First-principles data

## (202̄3) grain boundary in ruthenium with sulfur occupying interstitial position 1
LDA (SIESTA, on a learned potential's structure, single-ζ) results
specific resistance: 0.6495 fΩ m²

## Σ5(310) molybdenum grain boundary with oxygen segregated to both interstitial site 3 and the tight substitutional site, and carbon to the spacious substitutional site
LDA (SIESTA, unrelaxed, minimal basis) results
specific resistance: 1.104 fΩ m²

## atomic oxygen on the Ir monolayer supported on Ag(111)
the mean of r2SCAN and BEEF-vdW results
adsorption energy E_ads of O at 1/4 monolayer: -3.08 eV
differential O chemisorption energy (1/4 → 1/2 ML): -2.03 eV
energy of adsorption of additional oxygen from 1/2 up to 1 monolayer coverage: -1.40 eV
work function change at 1/4 ML: -0.25 eV
O–surface stretching frequency at 1/4 ML: 248 cm^-1
energy change on swapping the surface and subsurface layers under oxygen: 0.77 eV per atom

## a Σ9(221) grain boundary in Ir with H in hole 1 and H in hole 2 and H in hole 3
PET-MAD (a learned potential) results
mean segregation energy ΔE_seg per point defect: -0.547 eV
excess volume: 0.523 Å

## a (10-14) grain boundary in Ru, second form
PET-MAD (a learned potential) results
grain boundary energy per unit area: 1.59 J/m2
excess volume: 0.253 Å

## oxygen on the (111) face of copper subjected to +5.5% strain
PET-MAD (a learned potential) results
adsorption energy E_ads of O at 1/4 monolayer: -2.96 eV
differential O chemisorption energy (1/4 → 1/2 ML): -1.87 eV
energy of adsorption of additional oxygen from 1/2 up to 1 monolayer coverage: -0.163 eV
O–surface stretching frequency at 1/4 ML: 402 cm^-1

## the insertion of Al(NH2) into H3Si-SiH3
MP2 (PySCF) results
energy of reaction: -98.03 kJ/mol
singlet-triplet energy gap ΔEST of the attacker: 227.74 kJ/mol

## a Σ11(113) grain boundary in Ir with H in hole 1 and Cl for its tight atom
LDA (SIESTA, on a learned potential's structure, single-ζ) results
specific resistance: 0.7314 fΩ m²

## hafnium (0001) surface with adsorbed O atoms
PET-MAD (a learned potential) results
adsorption energy E_ads of O at 1/4 monolayer: -7.40 eV
differential O chemisorption energy (1/4 → 1/2 ML): -7.01 eV
energy of adsorption of additional oxygen from 1/2 up to 1 monolayer coverage: -6.52 eV
O–surface stretching frequency at 1/4 ML: 468 cm^-1

## Σ13(510) W grain boundary co-doped with H in interstitial position 1 and F on the open W site
PET-MAD (a learned potential) results
mean segregation energy ΔE_seg per point defect: -2.31 eV
excess volume: 1.19 Å

## (101̄4) grain boundary of ruthenium whose interstitial holes 1 and 2 are both filled by C
PET-MAD (a learned potential) results
mean segregation energy ΔE_seg per point defect: -1.15 eV
grain boundary energy per unit area: 0.218 J/m2
excess volume: 0.488 Å

## Σ13(134) copper grain boundary with sulfur replacing the host atom at the large-volume site
PET-MAD (a learned potential) results
mean segregation energy ΔE_seg per point defect: -0.474 eV
grain boundary energy per unit area: 0.68 J/m2
excess volume: 0.741 Å

## Si hopping at a roughened (001) Si/SiO₂ boundary (path Si⁰→Si³⁺→O, entry 1, r(Si-Si) = 2.35 Å, θ(Si-O-Si) = 115°)
PET-MAD (a learned potential) results
defect formation energy E_form, taking the atom in crystalline silicon as the reference: 3.28 eV
reaction energy of the hop: 0.494 eV

## O adsorbed on monolayer Pd on Ru(0001) after exposure to 100 L of O₂ at 300 K
kinetic Monte Carlo on PET-MAD (a learned potential) results
O_ads coverage: 0.52 ML

## +1%-strained Fe/Rh/Ir(111) surface (one Fe layer) with adsorbed oxygen
r2SCAN (our DFT code) results
adsorption energy E_ads of O at 1/4 monolayer: -4.16 eV
differential O chemisorption energy (1/4 → 1/2 ML): -2.98 eV
energy of adsorption of additional oxygen from 1/2 up to 1 monolayer coverage: -2.00 eV
work function change at 1/4 ML: 0.32 eV

## (101̄4) GB in Ru with C occupying interstitial sites 1 and 3 and S substituting for Ru at the compressed site
PET-MAD (a learned potential) results
mean segregation energy ΔE_seg per point defect: -1.15 eV
grain boundary energy per unit area: -0.435 J/m2
excess volume: 0.761 Å

## Be migration along the Si¹⁺–O–Si²⁺ path at the Si(111)/SiO₂ interface (model E, across 14, Si–O–Si bond angle 130°)
r2SCAN (VASP, relaxed, arrangements: 3, test path: True) results
defect formation energy E_form, taking the atom in crystalline silicon as the reference: -1.51 eV
activation energy for migration: 1.13 eV

## B hopping along Si²⁺-O-Sn(for Si³⁺) at a Si(001)/SiO2 interface, model B (across 19: Si-O-Si 148°) at -1.2% strain with charge +1
HSE06 (VASP, on relaxed structures) results
formation energy referenced to the atom in crystalline Si and the host in the same charge state: 0.845 eV
reaction energy of the hop: -0.179 eV

## Σ9(221) interface in a bicrystal of molybdenum
r2SCAN (VASP, on a learned potential's structure, coarse mesh) results
grain boundary energy per unit area: 2.34 J/m2

## Sb for Si in plane 4 (site 1, with 4 Si as neighbours) at a contact of amorphous Pt0.50Si0.50 on Si, sample 1
PET-MAD (a learned potential, unrelaxed) results
segregation energy relative to the bulk: -0.0234 eV

## arsenic jump along O–Si(IV)–S, with sulfur replacing oxygen, at the interface between Si(110) and SiO₂ at a strain of -5.0% (site 20 of model E, Si–O–Si angles of 148° and 132°)
HSE06 results
defect formation energy E_form, taking the atom in crystalline silicon as the reference: 4.53 eV
reaction energy of the hop: -1.07 eV

## Si hopping along Si¹⁺-O-Sn(for Si⁴⁺) at a Si(110)/SiO2 interface, model A (across 8: Si-O-Si 135°) at -0.1% strain
PET-MAD (a learned potential) results
defect formation energy E_form, taking the atom in crystalline silicon as the reference: -2.78 eV
reaction energy of the hop: 4.08 eV

## sample 7 of the junction between amorphous Ti₀.₅₀Si₀.₅₀ and the underlying Si with one Se atom in an interstice of the film (site 1, coordination shell of 2 Ti and 4 Si)
PET-MAD (a learned potential, unrelaxed) results
segregation energy relative to the bulk: 2.23 eV

## P for Ge in plane 3 (site 4, with 2 Ge and 2 Si as neighbours) at a contact of amorphous Ti0.50(Si,Ge)0.50 on Si0.5Ge0.5, sample 1
r2SCAN (VASP, relaxed) results
segregation energy relative to the bulk: -0.18 eV
change in n-type Schottky barrier height: -0.487 eV
ΔV on dopant incorporation: -0.981 Å^3